Simulation summary

RPBE on rescaled r²SCAN geometries run on tantalum [Im-3m, #229], freestanding 1.09-nm-diameter nanowire oriented along the [110] direction, longitudinal transport at 300 K, 24 atoms per period (remark: not checked against measurements; functionals differ widely on its moments) finished: ballistic conductance at E − E_F = -0.2 eV = 8.11 G₀, ballistic conductance at E − E_F = -0.1 eV = 11.5 G₀, ballistic conductance at E − E_F = +0.1 eV = 10.3 G₀, ballistic conductance at E − E_F = +0.2 eV = 7.08 G₀
hybrid DFT (HSE06) run on Ti3Pd5 [P4/mmm, #123], r2SCAN-relaxed structure (remark: the lattice has imaginary phonons at 295 K in one or more functionals) finished: specific Sharvin conductance, (001) plane = 0.274 ×10¹⁵ S/m², specific Sharvin conductance, (100) plane = 0.597 ×10¹⁵ S/m², specific Sharvin conductance, (110) plane = 0.606 ×10¹⁵ S/m², specific Sharvin conductance, (101) plane = 0.578 ×10¹⁵ S/m², specific Sharvin conductance, (111) plane = 0.597 ×10¹⁵ S/m²
RPBE//rev-vdW-DF2 run on NbCl5 + SiI3 → NbCl4 + SiClI3 reaction with all species adsorbed on Si-terminated NbSi2(10-12) (remark: a lower path, on which other bonds change too, may exist; further bonds break past the saddle) finished: activation barrier with respect to the separately adsorbed reactants = 1.34 eV
scalar-relativistic r²SCAN run on an isolated pair of neutral H and Hf atoms, lowest electronic state found, spin-unrestricted (remark: spin-contaminated, so the true ground state's may differ) finished: net number of unpaired spins at a separation of 1.2 Å = 1, net number of unpaired spins at a separation of 1.3 Å = 1, net number of unpaired spins at a separation of 1.4 Å = 1
B2GP-PLYP-D3(BJ)//ωB97X-D3(BJ) run on gas-phase ion-pair formation e⁻ + CrO2HEt → CrO2Et⁺ + H⁻ + e⁻ (remark: not checked against measurements) finished: thermochemical onset at 0 K = 10.69 eV
r²SCAN + transition-state theory with r²SCAN vibrations run on Pt2Al3 [P-3m1, #164], Al vacancy (remark: this method missed its lab check on diffusion in compounds) finished: base-10 logarithm of the c-axis defect diffusivity in cm²/s at 300 °C = -12.5
PBE0-D3(BJ)/SMD//B3LYP-D4 run on the aqueous cleavage of the Si-O bond of SiF3-OSi(OH)3 (a cluster model of SiO2) by H2SO4, 3 further explicit waters, etchant at 1 mol/L, its parts already together, associative path (remark: this method missed its lab check) finished: activation free energy at 25 °C (largest rise from the reactants or any earlier minimum) = 64.1 kJ/mol, common logarithm of the transition-state theory (TST) rate per bond per second with 1 molar pre-associated etchant at 25 °C = 1.6
PBEsol ΔSCF on r²SCAN+rVV10 geometries run on β-Si3N4(0001) with 6.0 NH2 and 6.0 NH per nm², Ga atom (in CH5GaN; bonded to N and C, and to 2 N of the surface) of the adsorbed product of the step N-GaMe2* + NH3 → N-GaMe(NH2)* + CH4 (earlier: GaMe3 binds at N-H and loses Me as CH4), coverage 0.67 per nm² (remark: not checked against measurements; the product may have lower forms) finished: Ga 2p3/2 XPS chemical shift vs. Ga bonded to 3 C in gas-phase TMGa = -2.47 eV
harmonic transition-state theory on RPBE//rev-vdW-DF2 run on NH3* + O* → NH2* + OH* on the Si-terminated (10-11) surface of hexagonal MoSi2 (remark: a lower minimum lies just before the saddle) finished: log₁₀(k_1/s⁻¹), forward step, per site with θ = 1 for each adsorbed reactant, T = 200 °C = 11.8, log₁₀(k_1/s⁻¹), forward step, per site with θ = 1 for each adsorbed reactant, T = 300 °C = 11.9, log₁₀(k_1/s⁻¹), forward step, per site with θ = 1 for each adsorbed reactant, T = 400 °C = 11.9
ωB97M-V/SMD//B3LYP-D4 run on the second intermediate in the aqueous cleavage of the Si-Si bond of SiH3-SiH3 (a cluster model of silicon) by water (helped by ethylenediamine), 3 further explicit waters, etchant at 1 mol/L, associative path; at this point: with the bond broken and a new group on the center finished: IAO atomic charge at the Si centre = 1.03 e, IAO atomic charge on the departing Si atom = -0.29 e, bond order (Wiberg) of the new Si–O linkage = 0.77
LAK on r²SCAN geometries run on non-crystalline In-Ga oxide of metal composition In:Ga = 2:1, O atom (bonded to 2 In and 1 Ga; 3.31 Å from the defect) at interstitial H (charge -1; as a hydroxyl; nearest metals Ga at 2.4 Å, In at 2.4 Å, Ga at 2.4 Å, In at 2.7 Å and Ga at 2.7 Å) (remark: such values missed their lab check; a learned potential made the glass; the structure isn't a minimum in HSE06; metals trap two of the electrons, and in HSE06 such forms are almost never as stable as charge +1) finished: ¹⁷O QCC (C_Q) = 3.23 MHz
r²SCAN+rVV10 run on Ru(0001) (clean surface), reaction HfCl4 → HfCl3* + Cl* at a full inhibitor layer of benzaldehyde (bound by benzaldehyde → C7H5O* + ½ H2; 2.5 per nm²), A = 1.57 nm² per cell (remark: the inhibitors move aside, over an unknown barrier) finished: reacting Hf···Cl separation at the transition state = 3.23 Å, reacting Cl···Ru separation at the transition state = 2.41 Å
LAK on r²SCAN geometries run on amorphous In-Ga-Zn oxide (In:Ga:Zn = 1:1:4), In atom (bonded to 5 O; 3.66 Å from the defect) at an O vacancy holding one H (charge -1; as H on metal; the missing O was bonded to 4 Zn; nearest metals Zn at 1.1 Å, Zn at 1.6 Å, Zn at 2.2 Å, Zn at 3.2 Å and Zn at 3.3 Å) (remark: such values missed their lab check, which had only other elements; a learned potential made the glass; metals trap two of the electrons, and in HSE06 such forms are almost never as stable as charge +1; includes a lasting rearrangement of the glass) finished: ¹¹⁵In NQCC (C_Q) = -239 MHz
transition-state theory on optB88-vdW//r²SCAN+rVV10 (no better than guessing on published processes) run on clean Mo(110) vs. amorphous SiO2 with 4.1 OH/nm², initial uptake of MoO2Cl2 after the inhibitor (dimethylamino)trimethylsilane (100 Pa; a full layer wherever it stays), precursor partial pressure 10 Pa (remark: r2SCAN+rVV10 missed its lab check on sticking probabilities; first steps on ideal surfaces, not a film's selectivity; one patch of a glass that a learned potential made; the slab has a lower form; this approach missed its lab check on selectivity; uptake on Mo(110) may be too high) finished: log10 of the uptake rate ratio of Mo(110) to SiO2 at 250 °C = 12.0
HSE06 ΔSCF on r²SCAN+rVV10 geometries run on hydroxyl-covered monoclinic HfO2(-111) with OH densities of 2.3 nm⁻² (terminal) and 2.3 nm⁻² (bridging), S atom (bonded to 2 C, and to Hf of the surface) of intact adsorbed thiophene, adsorption density 0.76 nm⁻² (remark: not checked against measurements) finished: core-level S 2p3/2 binding-energy shift (relative to S bonded to 2 C in gaseous thiophene) = -0.41 eV
LAK on r²SCAN geometries run on amorphous In-Ga-Zn oxide (In:Ga:Zn = 1:2:1), O atom (bonded to 1 In and 3 Ga; to 2 In and 2 Ga without the defect; 2.14 Å from the defect) at an O vacancy (charge +2; the missing O was bonded to 1 In and 2 Ga; nearest metals In at 1.8 Å, Ga at 1.9 Å, Ga at 2.2 Å, Ga at 3.5 Å and Zn at 3.7 Å) (remark: such values missed their lab check; a learned potential made the glass; includes a lasting rearrangement of the glass) finished: ¹⁷O QCC (C_Q) = 2.85 MHz